First-principles data

Within r²SCAN+D3(BJ), Si substituting for Sb in stibioclaudetite (SbAsO3) [P21/c] (1 in 8) is found to have a net spin magnetisation per cell of 1 Bohr magnetons and a largest local spin magnetic moment μ<sub>spin</sub> of 0.143 Bohr magnetons.

Substitutional Te on the I site (1-fold site) in C<sub>2</sub>I<sub>3</sub>N<sub>2</sub>Rb [No. 59] (1 in 12) was studied in PBEsol, where its net spin magnetisation per cell equals 1 Bohr magnetons and its largest local spin magnetic moment μ<sub>spin</sub> equals 0.174 Bohr magnetons.

Substitutional Sb on the Se site in CdCu<sub>2</sub>S<sub>2</sub>Se<sub>2</sub>Si [No. 42] (1 in 8) was studied in LDA (remark: doubtful: the moment doesn't fit the electron count, so bands are partly filled on this k-mesh), where its net spin magnetisation per cell equals 0.517 Bohr magnetons and its largest local spin magnetic moment μ<sub>spin</sub> equals 0.083 Bohr magnetons.

Within r²SCAN, the neutral Al vacancy (site 3 of 4) in Al<sub>2</sub>As<sub>2</sub>InP [No. 156] (48-atom cell) (remark: doubtful: the moment doesn't fit the electron count, so bands are partly filled on this k-mesh) is found to have a net spin magnetisation per cell of 2.111 Bohr magnetons and a largest local spin magnetic moment μ<sub>spin</sub> of 0.328 Bohr magnetons.

Within r²SCAN+rVV10, Ti substituting for Ca in CaGa4O7 [C2/c] (1 in 4) (remark: doubtful: the moment doesn't fit the electron count, so bands are partly filled on this k-mesh) is found to have a net spin magnetisation per cell of 1.778 Bohr magnetons and a largest local spin magnetic moment μ<sub>spin</sub> of 1.267 Bohr magnetons.

Within r²SCAN, Se substituting for Cl in SrH12O6Cl2 [P321] (1 in 4) is found to have a net spin magnetisation per cell of 1 Bohr magnetons and a largest local spin magnetic moment μ<sub>spin</sub> of 0.515 Bohr magnetons.

Within PBEsol, substitutional Pb on the W site (site 2 of 2) in monoclinic tungsten trioxide [No. 14] (1 in 8) (remark: doubtful: the moment doesn't fit the electron count, so bands are partly filled on this k-mesh) is found to have a net spin magnetisation per cell of 1.761 Bohr magnetons and a largest local spin magnetic moment μ<sub>spin</sub> of 0.159 Bohr magnetons.

Sb substituting for S in CdHg2ZnS4 [I-42m] (1 in 16) was studied in HSE06 (remark: doubtful), where its net spin magnetisation per cell equals 1 Bohr magnetons.

Within PBEsol, As substituting for S (site 2 of 3) in Cd4S3Te [R3m] (1 in 12) (remark: doubtful: the moment doesn't fit the electron count, so bands are partly filled on this k-mesh) is found to have a net spin magnetisation per cell of 0.554 Bohr magnetons and a largest local spin magnetic moment μ<sub>spin</sub> of 0.067 Bohr magnetons.

Within BEEF-vdW, substitutional Nb on the Se site (site 1 of 2) in γ-indium monoselenide (1 in 14) is found to have a net spin magnetisation per cell of 1 Bohr magnetons and a largest local spin magnetic moment μ<sub>spin</sub> of 0.900 Bohr magnetons.

The neutral As vacancy (site 2 of 2) in As<sub>3</sub>Ga<sub>4</sub>Sb [No. 25] (32-atom cell) was studied in MS0, where its net spin magnetisation per cell equals 0.926 Bohr magnetons and its largest local spin magnetic moment μ<sub>spin</sub> equals 0.087 Bohr magnetons.

Within BLYP, a neutral O vacancy in BaIrPtO6 [P312] (27-atom cell) (remark: doubtful: the moment doesn't fit the electron count, so bands are partly filled on this k-mesh) is found to have a net spin magnetisation per cell of 6.723 Bohr magnetons and a largest local spin magnetic moment μ<sub>spin</sub> of 1.173 Bohr magnetons.

A neutral O interstitial in Li6PO5Br [F-43m] (52-atom cell) was studied in AM05, where its net spin magnetisation per cell equals 2 Bohr magnetons and its largest local spin magnetic moment μ<sub>spin</sub> equals 1.151 Bohr magnetons.

The neutral O vacancy (site 2 of 4) in O<sub>8</sub>SiTi<sub>3</sub> [No. 10] (48-atom cell) was studied in PBEsol (remark: doubtful: the moment doesn't fit the electron count, so bands are partly filled on this k-mesh), where its net spin magnetisation per cell equals 0.846 Bohr magnetons and its largest local spin magnetic moment μ<sub>spin</sub> equals 0.158 Bohr magnetons.

Within rVV10, Bi substituting for Mo (site 1 of 2) in Mo2VSnS8 [P3m1] (1 in 6) (remark: doubtful) is found to have a net spin magnetisation per cell of 2.695 Bohr magnetons.

Within PBEsol, substitutional Hg on the In site in AgCl<sub>6</sub>InLi<sub>2</sub> [No. 146] (1 in 4) (remark: doubtful) is found to have a net spin magnetisation per cell of 0.402 Bohr magnetons and a largest local spin magnetic moment μ<sub>spin</sub> of 0.053 Bohr magnetons.

Within PBEsol, substitutional N on the O site in a sheet of I<sub>2</sub>O<sub>2</sub>Sr<sub>2</sub>Zn (1 in 8) (remark: doubtful: the moment doesn't fit the electron count, so bands are partly filled on this k-mesh) is found to have a net spin magnetisation per cell of 0.778 Bohr magnetons and a largest local spin magnetic moment μ<sub>spin</sub> of 0.277 Bohr magnetons.

Within HSE06, the neutral P vacancy (site 6 of 8) in AlGa<sub>5</sub>In<sub>2</sub>P<sub>8</sub> [No. 156] (48-atom cell) (remark: doubtful) is found to have a net spin magnetisation per cell of 1 Bohr magnetons.

Within PBEsol, substitutional B on the Zn site in BeTe<sub>2</sub>Zn [No. 122] (1 in 8) (remark: doubtful) is found to have a net spin magnetisation per cell of 0.110 Bohr magnetons and a largest local spin magnetic moment μ<sub>spin</sub> of 0.032 Bohr magnetons.

A Sn atom occupying a P lattice site in trigonal LaCrP2O8 [P-3] (substituted fraction x = 1/6) was studied in TASK, where its net spin magnetisation per cell equals 7.999 Bohr magnetons and its largest local spin magnetic moment μ<sub>spin</sub> equals 2.790 Bohr magnetons.

A neutral Mn-on-Ru antisite (next to 12 Mn, 1 Nb and 3 Ru) in NbMn8Ru3 [P3m1] (36-atom cell) was studied in r²SCAN+rVV10 (remark: doubtful: the cells may be in different spin or electronic states, so their differences needn't come from the stated change), where its net spin magnetisation per cell equals 17.79 Bohr magnetons.

Within MS1, substitutional In on the Sr site (12-fold site) in Ruddlesden–Popper O<sub>7</sub>Sr<sub>3</sub>Ti<sub>2</sub> [No. 139] (1 in 6) (remark: doubtful: the moment doesn't fit the electron count, so bands are partly filled on this k-mesh) is found to have a net spin magnetisation per cell of 0.875 Bohr magnetons and a largest local spin magnetic moment μ<sub>spin</sub> of 0.416 Bohr magnetons.

Within PBEsol+D3(BJ), the neutral In vacancy (site 1 of 7) in AsIn<sub>7</sub>P<sub>6</sub> [No. 1] (28-atom cell) (remark: doubtful) is found to have a net spin magnetisation per cell of 0.263 Bohr magnetons and a largest local spin magnetic moment μ<sub>spin</sub> of 0.067 Bohr magnetons.

Within HSE06, substitutional S on the O site (5-fold site) in Ruddlesden–Popper NaO<sub>4</sub>PrTi (12.5% S) is found to have a net spin magnetisation per cell of 4 Bohr magnetons and a largest local spin magnetic moment μ<sub>spin</sub> of 1.931 Bohr magnetons.